Calculated properties

With GGA-PBEsol, we obtain for the (100) BNaO$_{4}$Ti surface (space group I$\bar{4}$) (d$_{slab}$ = 4.9 Å) a theoretical smallest valence-to-conduction band gap at the same k-point of 3.885 eV. Calculations on a neutral S self-interstitial in HgSSe$_{2}$Zn$_{2}$ (space group I$\bar{4}$m2) (30-atom host supercell) with r²SCAN yield a theoretical widest DOS gap near the Fermi level E$_{F}$ of 0.990 eV and a theoretical energy separation between the highest filled and lowest empty states of 0.990 eV. Calculations on a neutral missing Ag atom in Ag$_{2}$Ga$_{7}$Sr$_{3}$ (space group C2/m) (36-atom host supercell) with r²SCAN yield an electronic density of states near the Fermi level (within about 0.4 eV) of 0.374 states/eV per atom. With GGA-PBEsol, we obtain for a neutral missing Ir atom (site 1 of 4) in Hf$_{2}$Ir$_{9}$Sc (space group P4/mmm) (24 atoms per supercell, pure elements as reference) a defect formation enthalpy ΔH$_{f}$ of 2.79 eV. With r²SCAN, we obtain for Bi incorporated on the P sublattice (site 1 of 2) in Al$_{5}$As$_{2}$P$_{2}$Sb (space group R3m) (substitution level 1/8) a theoretical widest DOS gap near the Fermi level E$_{F}$ of 0.539 eV and a theoretical energy separation between the highest filled and lowest empty states of 0.539 eV. Calculations on the (11$\bar{2}$0) AsBaGe surface (space group P$\bar{6}$m2) (d$_{slab}$ = 4.6 Å) with optB88-vdW yield a theoretical bandgap energy of 0.00 eV. Calculations on C$_{2}$Ga$_{2}$Mo$_{3}$Ti (space group P3m1) with r²SCAN yield an electronic density of states near the Fermi level (within about 0.4 eV) of 0.464 states/eV per atom. Calculations on Mg$_{4}$PdZn$_{2}$ (space group R$\bar{3}$m) with GGA-PBEsol yield a C$_{33}$ of 103.1 GPa, a C$_{44}$ of 22.55 GPa, a Hill-averaged Poisson ratio of 0.327, an aggregate compressional wave velocity V$_{P}$ of 4.441 km/s, a transverse sound velocity v$_{t}$ of the polycrystalline aggregate of 2.252 km/s and a Debye temperature Θ$_{D}$ from the average sound velocity of 285.5 K. With HISS, we obtain for a neutral missing Si atom in OSi$_{3}$Ti$_{5}$ (space group P6$_{3}$/mcm) (36-atom host supercell) an electronic density of states near the Fermi level (within about 0.4 eV) of 0.395 states/eV per atom. With WC, we obtain for Ta5Fe (space group C2/m) a net magnetic moment μ of 0.03 μ_B/atom. With r2SCAN+rVV10, we obtain for the (11$\bar{2}$0) AlBaHSn surface (space group P3m1) (d$_{slab}$ = 11.4 Å) (remark: doubtful: it includes the strain energy of another functional's geometry) a γ$_{surf}$ of 0.91 J/m2. With r2SCAN+rVV10, we obtain for a freestanding sheet of NbS$_{8}$Se$_{2}$W$_{4}$ (space group Cm) (number of layers: 1) an E$_{vac}$ − E$_{F}$ of 5.81 eV.